First-principles data

Task: estimate the r2SCAN meta-GGA result for CoFeNi2 (P4/mmm).
Answer: volume 10.9 Å³ per atom

Q: What does HSE06 hybrid DFT give for K2SiO3 (Cmce)?
A: The calculated least direct gap is 6.09 eV.

Task: estimate the r2SCAN meta-GGA result for Al3CTa5 (P6_3/mcm).
Answer: net moment 0.00 μB per atom

Task: estimate the r2SCAN meta-GGA result for B8Hg4Sc5 (P-3m1).
Answer: net moment 0.00 μB per atom

Q: What does r2SCAN meta-GGA give for C3N6Nb7 (P-31m)?
A: The net moment is 0.00 μB per atom.

Q: What does r2SCAN, of the electrons alone, at long wavelengths give for Ca3ErLiO5 (C2)?
A: The refractive index is 1.885 and the birefringence is 0.024.

Task: estimate the r2SCAN+rVV10 result for IrSiTe (Pbca).
Answer: energy of formation -0.55 eV per atom

Task: estimate the r2SCAN meta-GGA result for CuPaSi (P6_3/mmc).
Answer: net moment 0.00 μB per atom

Task: estimate the r2SCAN meta-GGA result for BiLi2O6Sb(100) surface (P222_1).
Answer: ionization potential 5.94 eV

Task: estimate the r2SCAN, from the Fermi surface result for molybdenum disilicide (Pnma).
Answer: mean plasma frequency 1.48 eV

Task: estimate the r2SCAN+rVV10 result for AgKTe (P6_3/mmc).
Answer: bulk modulus 29 GPa

Task: estimate the DFT (PBEsol) result for IrNb(201) surface (P4/mmm).
Answer: surface energy 2.93 J/m²

Task: estimate the TASK result for As27BiGa26 (F-43m).
Answer: calculated band gap 0.31 eV

Q: What does r2SCAN meta-GGA give for a neutral vacant Bi site in Bi2PbS4 (R-3m)?
A: The change of the net moment by a vacancy is 1 μB.

Q: What does r2SCAN+rVV10 give for RbGe4BSe10 (I-4)?
A: The energy of formation is -0.39 eV per atom.

Task: estimate the r2SCAN meta-GGA result for Cu2Se3SrZn(101) surface (Pnma).
Answer: surface energy 0.47 J/m²

Q: What does r2SCAN meta-GGA give for HfSe(11-22) surface (P-6m2)?
A: The work function is 3.18 eV.

Task: estimate the r2SCAN meta-GGA result for KW6Te8 (R-3).
Answer: net moment 0.00 μB per atom

Task: estimate the r2SCAN meta-GGA result for Be3Cu (P6_3/mmc).
Answer: calculated band gap 0.00 eV

Task: estimate the r2SCAN meta-GGA result for AgGa7Gd8O24(001) surface (P2_1/m) (remark: may be polar).
Answer: surface energy 1.32 J/m²

Q: What does r2SCAN+rVV10 give for BaSbSr(110) surface (I4/mmm)?
A: The surface energy is 0.52 J/m².

Task: estimate the r2SCAN meta-GGA result for Ge4Sb2Te2Ti3W (P4mm).
Answer: shear modulus 74 GPa and Young's modulus 182 GPa

Q: What does r2SCAN meta-GGA give for GeNiPt(001) surface (P4/nmm) (no spin)?
A: The surface energy is 1.35 J/m².

Q: What does HSE06 hybrid DFT give for AlGa3Mo (R-3m)?
A: The calculated band gap is 0.18 eV.

Task: estimate the HSE06 hybrid DFT result for Ba4O7 (P4mm).
Answer: volume 17.9 Å³ per atom

Q: What does r2SCAN meta-GGA give for gallium borate (C2/c)?
A: The shear modulus is 35 GPa and the Young's modulus is 88 GPa.

Q: What does HSE06 hybrid DFT give for Ba2Sr3CaSi2O10 (Pmc21)?
A: The calculated band gap is 5.44 eV.

Q: What does r2SCAN meta-GGA give for W2CoIn (I4/mmm)?
A: The density is 13.49 g/cm³, the cohesive energy is 5.68 eV/atom and the states at Fermi level is 0.402 per eV per atom.

Q: What does r2SCAN meta-GGA give for BeF4LuO4PZn (Pmma)?
A: The calculated band gap is 4.96 eV.

Task: estimate the r2SCAN meta-GGA result for Mo6NaSb2 (I4/mmm).
Answer: shear modulus 50 GPa and Young's modulus 131 GPa

Task: estimate the vdW-DF-cx result for Ga3PSe2 (R3m).
Answer: volume 23.2 Å³ per atom

Task: estimate the r2SCAN meta-GGA result for Ir3Th4(321) surface (I-43d).
Answer: surface energy 1.24 J/m²